Ca₃GaSi₃ (Imm2)
functional: DFT (r2SCAN)
mean Ca Bader volume: 14.9 Å3
mean Ga Bader volume: 23.7 Å3
mean Si Bader volume: 30.5 Å3

CrTe₂Tl (P3̄m1)
functional: r2SCAN+rVV10
mean Tl Bader volume: 30.9 Å3
mean Cr Bader volume: 12.5 Å3
mean Te Bader volume: 35.1 Å3

La2Pd4Ge3Sb (P-4m2)
functional: DFT (r2SCAN)
mean La Bader volume: 22.1 Å3
mean Pd Bader volume: 20.5 Å3
mean Ge Bader volume: 18.4 Å3
mean Sb Bader volume: 22.6 Å3

Si₂Ta₂Y (I4/mmm)
functional: DFT (r2SCAN)
mean Y Bader volume: 15.2 Å3
mean Ta Bader volume: 17.6 Å3
mean Si Bader volume: 21.5 Å3

Sr2ScO3Br (P4/nmm)
functional: r2SCAN+rVV10
mean Sr Bader volume: 17.2 Å3
mean Sc Bader volume: 8.5 Å3
mean O Bader volume: 15.3 Å3
mean Br Bader volume: 33.3 Å3

Hf₂PS₂ (R3̄m)
functional: r2SCAN+rVV10
mean Hf Bader volume: 12.6 Å3
mean P Bader volume: 22.4 Å3
mean S Bader volume: 27.2 Å3

BaIn₁₁ (I4₁/amd)
functional: DFT (r2SCAN)
mean Ba Bader volume: 31.5 Å3
mean In Bader volume: 28.3 Å3

Ga₂LaMg₃ (Immm)
functional: DFT (r2SCAN)
mean La Bader volume: 25.6 Å3
mean Mg Bader volume: 9.4 Å3
mean Ga Bader volume: 42.4 Å3

NbMn2Al5 (I4/mmm)
functional: DFT (r2SCAN)
mean Nb Bader volume: 20.7 Å3
mean Mn Bader volume: 16.3 Å3
mean Al Bader volume: 12.5 Å3

Ga₂Rh₃Y (P6/mmm)
functional: DFT (r2SCAN)
mean Y Bader volume: 16.0 Å3
mean Rh Bader volume: 19.7 Å3
mean Ga Bader volume: 12.9 Å3

Tl2Zn3TcF12 (R-3m)
functional: DFT (r2SCAN)
mean Tl Bader volume: 34.2 Å3
mean Zn Bader volume: 8.6 Å3
mean Tc Bader volume: 10.4 Å3
mean F Bader volume: 14.8 Å3

Ag₅Si₂Te₇ (C2)
functional: r2SCAN+rVV10
mean Ag Bader volume: 24.7 Å3
mean Si Bader volume: 16.9 Å3
mean Te Bader volume: 37.2 Å3

Ba₆NPSb₂ (P2₁/c)
functional: r2SCAN+rVV10
mean Ba Bader volume: 31.4 Å3
mean Sb Bader volume: 62.7 Å3
mean P Bader volume: 39.9 Å3
mean N Bader volume: 21.5 Å3

B₃I₃O₁₃Pb₁₀ (Cc)
functional: DFT (r2SCAN)
mean Pb Bader volume: 25.5 Å3
mean B Bader volume: 1.7 Å3
mean O Bader volume: 15.0 Å3
mean I Bader volume: 47.3 Å3

As₂Sc₆Se₃Sn (C2/m)
functional: DFT (r2SCAN)
mean Sc Bader volume: 11.6 Å3
mean Sn Bader volume: 34.7 Å3
mean As Bader volume: 30.6 Å3
mean Se Bader volume: 30.4 Å3

O₇SbY₃ (Cmcm)
functional: DFT (r2SCAN)
mean Y Bader volume: 12.4 Å3
mean Sb Bader volume: 8.9 Å3
mean O Bader volume: 14.2 Å3

Ge₂La₂Pd₅ (P4/mmm)
functional: DFT (r2SCAN)
mean La Bader volume: 20.0 Å3
mean Pd Bader volume: 19.4 Å3
mean Ge Bader volume: 17.6 Å3

AgGa₃ (Pm3̄m)
functional: DFT (r2SCAN)
mean Ag Bader volume: 18.8 Å3
mean Ga Bader volume: 17.3 Å3

Ba₂CuS₆Ta (P3̄m1)
functional: DFT (r2SCAN)
mean Ba Bader volume: 26.0 Å3
mean Cu Bader volume: 10.0 Å3
mean Ta Bader volume: 11.5 Å3
mean S Bader volume: 25.6 Å3

As₂CO₅ (P1)
functional: r2SCAN+rVV10
mean C Bader volume: 3.2 Å3
mean As Bader volume: 16.5 Å3
mean O Bader volume: 15.0 Å3

Ba₂Ge (Fm3̄m)
functional: DFT (r2SCAN)
mean Ba Bader volume: 35.5 Å3
mean Ge Bader volume: 58.0 Å3

BaO₁₂Sr₃Ti₄ (I4mm)
functional: DFT (r2SCAN)
mean Ba Bader volume: 19.9 Å3
mean Sr Bader volume: 15.7 Å3
mean Ti Bader volume: 6.8 Å3
mean O Bader volume: 12.5 Å3

Ca₂Ge₄PdRh₃ (P4̄m2)
functional: DFT (r2SCAN)
mean Ca Bader volume: 13.4 Å3
mean Rh Bader volume: 21.3 Å3
mean Pd Bader volume: 19.9 Å3
mean Ge Bader volume: 17.4 Å3

LaMgYZn (F4̄3m)
functional: DFT (r2SCAN)
mean La Bader volume: 28.4 Å3
mean Y Bader volume: 21.6 Å3
mean Mg Bader volume: 25.2 Å3
mean Zn Bader volume: 32.2 Å3